Simulation summary

Q: What does PET-OMat-S (machine-learned potential) give for TaV$_2$CrN$_4$ in R3m (remark: without LO-TO splitting)?
A: The maximum zone-center phonon frequency (no LO-TO splitting) is 593 cm^-1.

Q: What does PET-OMAD-S (machine-learned potential) give for Zr$_3$InN in Pm$\bar{3}$m?
A: The isotropic aggregate V$_P$ is 5.129 km s⁻¹, the polycrystalline shear wave velocity is 2.531 km s⁻¹ and the Debye temperature derived from elastic moduli is 324.1 K.

Q: What does r2SCAN meta-GGA give for Cu2SiSe3 in Cc (+2.25% biaxial strain in the (010) plane, other dimensions held)?
A: The average in-plane stress (tensile positive) is 3.322 GPa.

Q: What does r2SCAN meta-GGA give for Mg$_4$TiSnO$_8$ in P$\bar{1}$ (-1.5% (001) biaxial strain)?
A: The electron effective mass is 1.24 mₑ.

Task: estimate the TASK result for ordered Al$_{0.5}$Ga$_{0.5}$PTe$_2$Se$_2$ in P1 (uniaxial [100] strain of +1%).
Answer: calculated bandgap energy 1.52 eV

Q: What does GFN1-xTB (tight binding) give for ordered W$_{0.75}$Mo$_{0.25}$S$_2$ in Imm2 (-1% (010) biaxial strain) (remark: doubtful: it relaxed to a cell whose proportions differ from the given one's by over 8%)?
A: The volume per atom is 16.9 Å³ per atom.

Task: estimate the r2SCAN meta-GGA result for Ir$_3$Cu in I4/mmm.
Answer: density of states within about 0.2 eV of the Fermi energy 0.917 states/eV per atom and average v$_F$ 4.246 10⁵ m/s

Q: What does LDA+SOC give for Ne in Im$\bar{3}$m (P = 2 GPa) (remark: doubtful)?
A: The harmonic mean of the directional hole effective masses is 4.207 mₑ.

Q: What does AM05 give for W$_3$Ni in Pm$\bar{3}$n (at the lattice parameters of Cr$_3$Ni)?
A: The calculated bandgap energy is 0.00 eV.

Task: estimate the AM05 result for UCuSn in P6$_3$/mmc ((0001) plane strained biaxially by +3%, remaining dimensions unchanged).
Answer: density of states within about 0.2 eV of the Fermi energy 1.450 states/eV per atom, spin polarisation in the vicinity of the Fermi level 43.63 % and maximum site-projected spin moment 2.429 μ_B

Q: What does AM05 give for alpha-Pt$_2$Si?
A: The density of states within about 0.2 eV of the Fermi energy is 0.252 states/eV per atom and the average v$_F$ is 10.42 10⁵ m/s.

Task: estimate the DFT (PBEsol) result for Ag3PS4 in Pmn21 (+4.5% shear strain between [001] and [010]).
Answer: harmonic mean of the directional hole effective masses 0.804 mₑ, strain-induced change in total energy 1.744 meV per atom and τ$_{shear}$ 0.603 GPa

Q: What does HSE03 give for MgLu$_2$S$_3$ in P$\bar{3}$m1?
A: The calculated bandgap energy is 0.00 eV.

Task: estimate the HISS result for ordered Sr$_2$InHg$_3$Sn$_{1.5}$Ge$_{2.5}$ in Fmm2.
Answer: density of states within about 0.4 eV of the Fermi energy 0.205 states/eV per atom

Task: estimate the evGW0@r2SCAN result for LiIn$_5$S$_4$Se$_4$ in P$\bar{4}$2m ([110] axis strained by +2%, remaining dimensions unchanged).
Answer: calculated bandgap energy 2.32 eV

Q: What does AM05 give for CaSF in C2/m?
A: The lowest zone-center optical phonon frequency (negative if imaginary) is 101.2 cm^-1.

Task: estimate the BEEF-vdW result for Mn4GaC2As in P-6m2 (no spin).
Answer: volume per atom 11.1 Å³ per atom

Task: estimate the HSE06 hybrid DFT result for Ca$_3$SnF$_2$ in Cmcm.
Answer: heat of formation -2.38 eV per atom

Q: What does r2SCAN meta-GGA give for ordered Sn$_{0.5}$Ge$_{0.5}$O$_2$ in Cm?
A: The volume per atom is 12.4 Å³ per atom.

Q: What does DFT-LDA give for CdClI in C2/m?
A: The harmonic mean of the directional hole effective masses is 0.832 mₑ.

Task: estimate the MACE-MPA-0 (machine-learned potential) result for Ta6WMo in Fmmm.
Answer: volume per atom 17.7 Å³ per atom

Q: What does HSE06 hybrid DFT give for ordered Zr$_{0.75}$Ti$_{0.25}$O$_2$ in P$\bar{4}$3m?
A: The unit-cell edge length a is 5.063 angstrom, the mass density is 5.751 g/cc, the average nearest-neighbor distance is 1.994 angstrom, the minimum first-shell distance around O is 1.850 angstrom and the longest O bond length in the first coordination shell is 2.096 angstrom.

Task: estimate the PET-OMat-S (machine-learned potential) result for NaZnBiSb in I4/mmm.
Answer: c$_{44}$ 2.23 GPa, ν (Hill average) 0.354, isotropic aggregate V$_P$ 2.317 km s⁻¹, polycrystalline shear wave velocity 1.101 km s⁻¹ and Debye temperature derived from elastic moduli 121.4 K

Task: estimate the PET-OMAD-S (machine-learned potential) result for Y$_2$ZnSnN$_4$ in Pm.
Answer: modulus of rigidity (Hill average) 31.13 GPa, Hill-averaged Young's modulus 83.90 GPa, ν (Hill average) 0.347, isotropic aggregate V$_P$ 4.886 km s⁻¹, polycrystalline shear wave velocity 2.362 km s⁻¹ and Debye temperature derived from elastic moduli 316.7 K